DFT results

With optB88-vdW on rev-vdW-DF2 geometries, we obtain for an ordered monolayer of the alkyne C20H38 (R-C≡CH → RCC* + ½ H2, R = octadecyl) on (0001) face of bare cobalt (Γ = 5.44 molecules nm⁻², 2/cell) (remark: not checked against measurements; uncertain by about 0.2 μB) a spin moment change Δms of the FM slab on coating of -1.8 μB per molecule.
Calculations on an ordered monolayer of the thiol C6H6S (R-SH → RS* + ½ H2, R = phenyl) on (111) face of bare nickel (Γ = 4.81 molecules nm⁻², 2/cell) with r2SCAN+rVV10 on rev-vdW-DF2 geometries (remark: not checked against measurements; uncertain by about 0.2 μB) yield a spin moment change Δms of the FM slab on coating of -0.6 μB per molecule.